[r²SCAN+rVV10] CaB₄O₆F₂(001) surface [P-1, No. 2]: E_surf = 0.4 J/m^2
[HSE] Li3Mg5PbBi3 [R3m]: calculated minimum vertical gap between the valence and conduction bands = 0.62 eV, calculated fundamental gap including spin–orbit effects = 0.12 eV
[r²SCAN] barium ditelluride [I4/mcm, No. 140]: E_f = -1.4 eV/atom
[DFT (HSE06)] MnBO₃ [C2/c, No. 15]: HSE06 starting-point band gap for G0W0 = 1.93 eV
[G0W0 from r²SCAN, before the exciton] Mg2ZnTe3 [Cc]: one-shot GW bandgap before subtracting the exciton binding energy = 3.53 eV
[r²SCAN] Ti3CrGaGe3 [P-31m]: V/N = 15 Å3/atom
[r²SCAN] CaLa₂Ag₄Al₇ [Immm, No. 71]: E_f = -0.4 eV/atom
[r²SCAN] HfVTc [Imma, No. 74]: rigidity modulus = 72 GPa, Young's modulus = 192 GPa
[r²SCAN] inverse Heusler Fe₂CoSi: bulk modulus B0 = 218 GPa
[r²SCAN] Ba2GaGe [Amm2]: mass per unit volume = 4.99 g/cm³, energy relative to competing phases = 39 meV/atom, total DOS at the Fermi energy = 0.78 per eV per atom
[r²SCAN] cementite-type Pd₃Si: magnetic moment per atom = 0.0 Bohr magnetons per atom
[r²SCAN] FeTa2S6 [P-31m]: mass per unit volume = 5.82 g/cm³, energy relative to competing phases = 70 meV/atom, cohesive energy = 5.16 eV/atom, total DOS at the Fermi energy = 0.08 per eV per atom
[r²SCAN] lanthanum monosilicide [Cmcm, No. 63]: bulk modulus B0 = 66 GPa
[derived from AFQMC on cohesion (with the RPA's size correction)] SbSiTe3 [R-3]: correlation part of the cohesive energy = 2.06 eV/atom
[HSE] MgB₂C₂ [Cmce, No. 64]: calculated minimum vertical gap between the valence and conduction bands = 2.00 eV
[r²SCAN] MnCo [P4/mmm, No. 123] (remark: the magnetic order is undecided): largest atomic magnetic moment = 3.66 μ_B, Js = 0.46 T, abs(P(EF)) = 87 %
[HSE] perovskite lutetium chromite: calculated minimum vertical gap between the valence and conduction bands = 4.52 eV, calculated fundamental gap including spin–orbit effects = 4.44 eV
[r²SCAN+rVV10] beta-uranyl hydroxide: mass per unit volume = 5.91 g/cm³, energy relative to competing phases = 13 meV/atom, cohesive energy = 5.46 eV/atom; vs experiment: density 5.73 g/cm³ (β)
[r²SCAN] Li₃CuV₄O₁₂(111) surface [C2, No. 5]: E_surf = 0.4 J/m^2
[r²SCAN] TiFeSi [P-62m]: largest atomic magnetic moment = 2.00 μ_B, Js = 0.00 T, abs(P(EF)) = 0.00 %
[r²SCAN] LuAuIn [P-62m, No. 189]: E_f = -0.8 eV/atom
[HSE06+D3] CdSiSb₂ [I-42d, No. 122]: calculated electronic band gap = 1.2 eV
[r²SCAN] V₁₃Rh₃ [Amm2, No. 38]: mass per unit volume = 7.63 g/cm³, energy relative to competing phases = 26 meV/atom, cohesive energy = 5.08 eV/atom, total DOS at the Fermi energy = 0.67 per eV per atom
[rev-vdW-DF2] B₄COCl₆ [Pnma, No. 62]: E_f = -0.8 eV/atom